Simulation summary

We ran TASK on r2SCAN geometries on W-doped Zn2SnO4 (P4122), 12.5% W_Zn, 3.1×10²¹ cm⁻³ (dopants: neutral and periodic, site neighbors: 6 O, lattice: undoped r2SCAN, site symmetry: 2, SOC: off) (remark: not checked against measurements; one dopant per cell can't show mixed charge states) and found that its number of conduction electrons per impurity atom is 1.
We ran LAK on r2SCAN geometries on α-Ga2O3 (R-3c) with Cl on 2.08% of the O sites (1.3×10²¹ cm⁻³) (periodic array of neutral dopants, at the undoped r2SCAN lattice, no spin-orbit coupling) (remark: not checked against measurements) and found that its number of conduction electrons per impurity atom is 1.
When γ-InSe:Si (R3m) with 2% of In replaced by Si (3.4 × 10^20 cm^-3) (layered bulk, q = 0 dopants in a periodic supercell, site adjacent to 3 Se and 1 In on the −z side of its layer, cell fixed at the host r2SCAN+rVV10 lattice, dopant site 3m, spin-orbit coupling not included) is calculated with TASK on r2SCAN+rVV10 geometries (remark: not checked against measurements; another form is close in energy, and other methods may prefer it), the number of conduction electrons per impurity atom is 1.
We ran DFT-r2SCAN on I_S-doped cubic ZnS (F-43m) at 6.25% S-site occupancy (1.6×10^21 cm^-3) (without spin-orbit coupling, periodic arrangement of neutral dopant atoms, undoped bulk r2SCAN cell dimensions) (remark: not checked against measurements) and found that its number of conduction electrons per impurity atom is 1.
When cubic SrTiO3 (Pm-3m) with F on 4.17% of the O sites (2.1×10²¹ cm⁻³) (periodic array of neutral dopants, at the undoped r2SCAN lattice, no spin-orbit coupling) is calculated with HSE06 on r2SCAN geometries (remark: not checked against measurements; forms that distort the whole host were lower), the number of conduction electrons per impurity atom is 1.